Q: What does r2SCAN give for a Cd atom occupying a Pt lattice site (CdPt) in L11 CuPt (12.5% Cd)?
A: The density of states within about 0.4 eV of the Fermi level is 0.479 states/eV per atom.

Q: What does PBEsol give for a Pd atom occupying a Ru lattice site (PdRu) (site 7 of 9) in Ir7Ru9 [P3m1, no. 156] (3.7% Pd)?
A: The density of states within about 0.4 eV of the Fermi level is 0.931 states/eV per atom.

Q: What does r2SCAN give for S2Sc3Te2 [P-1, no. 2]?
A: The density of states within about 0.4 eV of the Fermi level is 0.328 states/eV per atom.

Q: What does PBEsol give for Ga5Sr2Zn3 [P-4m2, no. 115] (remark: doubtful)?
A: The density of states within about 0.4 eV of the Fermi level is 0.317 states/eV per atom.

Q: What does vdW-DF2 give for a neutral N vacancy defect (VN) (next to 2 Ti and 4 Zr) in N3Ti2Zr [I4/mmm, no. 139] (30-atom cell)?
A: The density of states within about 0.4 eV of the Fermi level is 0.450 states/eV per atom.

Task: estimate the MGGAC result for a neutral N interstitial defect (N_{i}) in CuPPt5 [P4/mmm, no. 123] (28-atom cell).
Answer: density of states within about 0.4 eV of the Fermi level 0.534 states/eV per atom

Q: What does HSE06 give for a Ge atom occupying a Ga lattice site (GeGa) in Ca3GaIr2 [R-3c, no. 167] (1 in 4)?
A: The density of states within about 0.4 eV of the Fermi level is 0.440 states/eV per atom.

Q: What does r2SCAN give for a neutral Na vacancy defect (VNa) in KNa2NiO2 [I4/mmm, no. 139] (30-atom cell) (remark: doubtful: the average over energy may be far from the value at the Fermi level itself, and can even change the other way)?
A: The density of states within about 0.4 eV of the Fermi level is 0.278 states/eV per atom and the spin polarisation near the Fermi level is -99.00 %.

Q: What does LDA give for Ni3CuAl4 [Pmmm]?
A: The density of states within about 0.4 eV of the Fermi level is 0.332 states/eV per atom.

Q: What does HSE12s give for kotulskite (PdTe) [P63/mmc, no. 194] (remark: doubtful)?
A: The density of states within about 0.4 eV of the Fermi level is 0.365 states/eV per atom.

Q: What does r2SCAN give for 1T-NbSe2?
A: The density of states within about 0.4 eV of the Fermi level is 0.526 states/eV per atom.

Q: What does PBEsol give for C5Ta2W3 [P-6m2, no. 187]?
A: The density of states within about 0.4 eV of the Fermi level is 0.412 states/eV per atom, the shear modulus (Hill average) is 225.0 GPa, the Young's modulus (Hill average) is 559.8 GPa, the elastic constant C11 is 634.5 GPa, the elastic constant C12 is 233.1 GPa and the elastic constant C13 is 165.6 GPa.

Task: estimate the HSE06 result for an Al atom occupying a Mg lattice site (AlMg) (site 1 of 3) in Ga6Mg5Zn [Immm, no. 71] (1 in 15).
Answer: density of states within about 0.4 eV of the Fermi level 0.312 states/eV per atom

Task: estimate the HSE06+D3(BJ) result for a neutral Se vacancy defect (VSe) (site 1 of 3) in Nb2PtSe6 [C2/m, no. 12] (27-atom cell).
Answer: density of states within about 0.4 eV of the Fermi level 0.226 states/eV per atom

Task: estimate the HSE12 result for a neutral Os vacancy defect (VOs) in C15 Os2Th (24-atom cell).
Answer: density of states within about 0.4 eV of the Fermi level 0.616 states/eV per atom

Task: estimate the HSE12s result for a Hf atom occupying a Zr lattice site (HfZr) in SiSn2Ti3Zr3 [P-62m, no. 189] (1 in 9).
Answer: density of states within about 0.4 eV of the Fermi level 0.440 states/eV per atom

Q: What does rev-vdW-DF2 give for Hf substituting for Co in C15 NbCo2 [Fd-3m] (1 in 16)?
A: The density of states within about 0.4 eV of the Fermi level is 1.483 states/eV per atom.

Q: What does BLYP give for a B atom occupying an O lattice site (BO) in OTi6 [C2/m, no. 12] (1 in 4)?
A: The density of states within about 0.4 eV of the Fermi level is 1.002 states/eV per atom.

Task: estimate the r2SCAN result for a P atom occupying a N lattice site (PN) in AlMo2N [P63/mmc, no. 194] (25% P).
Answer: density of states within about 0.4 eV of the Fermi level 0.578 states/eV per atom

Task: estimate the PBEsol result for Ga9SrZn3 [P-1, no. 2].
Answer: density of states within about 0.4 eV of the Fermi level 0.344 states/eV per atom

Q: What does GAM give for SnGe14C [P3m1]?
A: The density of states within about 0.4 eV of the Fermi level is 0.077 states/eV per atom.

Task: estimate the PBEsol result for neutral S on the Rh site (SRh) in BiRhS2 [R-3m, no. 166] (28-atom cell).
Answer: density of states within about 0.4 eV of the Fermi level 0.309 states/eV per atom

Task: estimate the r2SCAN+SOC result for neutral Zn on the Mg site (ZnMg) in Ag5MgZn2 [I4/mcm, no. 140] (32-atom cell).
Answer: density of states within about 0.4 eV of the Fermi level 0.259 states/eV per atom

Task: estimate the HSE06 result for ZrIrGe [Pnma].
Answer: density of states within about 0.4 eV of the Fermi level 0.435 states/eV per atom, shear modulus (Hill average) 105.8 GPa, Young's modulus (Hill average) 270.7 GPa, Poisson's ratio (Hill average) 0.280, longitudinal speed of sound in a polycrystal 5.399 km/s and transverse speed of sound in a polycrystal 2.987 km/s

Q: What does PBEsol give for a Ni atom occupying a Pd lattice site (NiPd) (next to 12 Cu) in Cu7Pd3 [P-1, no. 2] (1 in 9)?
A: The density of states within about 0.4 eV of the Fermi level is 0.447 states/eV per atom.

Task: estimate the HSE06 result for Ru substituting for Ta in rock-salt TaC [Fm-3m] (1 in 16).
Answer: density of states within about 0.4 eV of the Fermi level 0.259 states/eV per atom

Task: estimate the HSE06 result for a Ca atom occupying a Mg lattice site (CaMg) in Mg2PdSc [Cmcm, no. 63] (1 in 12).
Answer: density of states within about 0.4 eV of the Fermi level 0.521 states/eV per atom

Task: estimate the PBEsol result for a neutral Ar interstitial defect (Ar_{i}) in BCaPt3 [P-31m, no. 162] (30-atom cell).
Answer: density of states within about 0.4 eV of the Fermi level 0.297 states/eV per atom

Q: What does PBEsol+SOC give for Si2Ti [P3212, no. 153]?
A: The density of states within about 0.4 eV of the Fermi level is 0.418 states/eV per atom.

Task: estimate the PBEsol result for Ga3NiSi2Y3 [P31m, no. 157].
Answer: density of states within about 0.4 eV of the Fermi level 0.425 states/eV per atom

Q: What does HSE06 give for a Hf atom occupying a Nb lattice site (HfNb) in CuNbRu [I4mm, no. 107] (1 in 9)?
A: The density of states within about 0.4 eV of the Fermi level is 0.169 states/eV per atom.

Task: estimate the r2SCAN result for a neutral Ca vacancy defect (VCa) in CaCuNiSi2 [I-4m2, no. 119] (25-atom cell).
Answer: density of states within about 0.4 eV of the Fermi level 0.484 states/eV per atom